With PBEsol on r2SCAN geometries, we obtain for Ta substituting for Ru at the unstable stacking fault for 1/3[1$\bar{1}$00] slip on (0001) in Ru (space group P6$_{3}$/mmc) (remark: not checked against measurements) a segregation energy at the site closest to the fault plane (negative = bound) of -0.367 eV. With r2SCAN, we obtain for Be_Rh at the ISF on the (111) plane in Rh (space group Fm$\bar{3}$m) (remark: not checked against measurements) a segregation energy at the site closest to the fault plane (negative = bound) of -0.183 eV.